Simulation summary

Q: What does MACE-MPA-0 (machine-learned potential) give for CsScNb2O7 (P4/mmm)?
A: The volume per atom is 15.7 Å³ per atom.

Task: estimate the DFT (LDA) result for BC8 Si (+2% (001) biaxial strain).
Answer: E_strain 8.087 meV per atom and average in-plane stress (tensile positive) 3.672 GPa

Q: What does SevenNet-l3i5 (machine-learned potential) give for SrPtZn (No. 46)?
A: The G_Hill is 16.82 GPa, the Young's modulus (Voigt–Reuss–Hill average) is 46.24 GPa, the VRH Poisson's ratio is 0.375, the longitudinal wave velocity of the polycrystalline aggregate is 3.140 km s⁻¹, the isotropic aggregate VS is 1.405 km s⁻¹ and the Debye characteristic temperature from elastic data is 166.9 K.

Task: estimate the PET-OMat-S (machine-learned potential) result for Co3NiCu3Hg (No. 187).
Answer: G_Hill 51.90 GPa, Young's modulus (Voigt–Reuss–Hill average) 139.5 GPa, elastic stiffness coefficient c11 226.0 GPa, elastic stiffness coefficient c12 117.9 GPa, elastic stiffness coefficient c13 101.4 GPa and elastic stiffness coefficient c33 248.9 GPa

Q: What does SevenNet-l3i5 (machine-learned potential) give for ZnGeN2 (No. 160) (+2.25% shear deformation between [11-20] and [1-100])?
A: The E_strain is 1.476 meV per atom and the shear stress is 1.765 GPa.

Task: estimate the PBE+U result for KMn3TaO9 (No. 31).
Answer: unit cell dimension a 3.849 Å, lattice constant b 6.253 Å and unit-cell parameter c 14.70 Å

Q: What does DFT (LDA) give for ZrSiS (No. 129)?
A: The elastic stiffness coefficient c44 is 96.65 GPa, the VRH Poisson's ratio is 0.217, the longitudinal wave velocity of the polycrystalline aggregate is 7.475 km s⁻¹, the isotropic aggregate VS is 4.492 km s⁻¹ and the Debye characteristic temperature from elastic data is 584.5 K.

Q: What does revPBE+D3(BJ) give for InLi3S2 (No. 67)?
A: The lowest q = 0 optical phonon frequency ν_opt (minus sign if imaginary) is -145.0 cm⁻¹.